Co3Ti5 (space group P6_3/mcm), O_i (q = 0), titanium-rich, 32 atoms/cell by r²SCAN => E_form -5.97 eV
ordered GaP0.25As0.75 (space group P3m1), V_As (q = 0) (site 2 of 6), pure-element reservoirs, 48-atom supercell by HSE (remark: doubtful: it includes the strain energy of another functional's geometry) => E_form 3.85 eV